{"formula": "diamond-cubic germanium", "sg": "Fd3̄m", "case": "silicon at a substitutional site (SiGe), charge-neutral", "xc": "r2SCAN", "distance from Si to Ge (the 4 nearest Ge) [Å]": 2.42, "stretching force constant between Si and Ge (the 4 nearest Ge) [eV/Å²]": 7.0}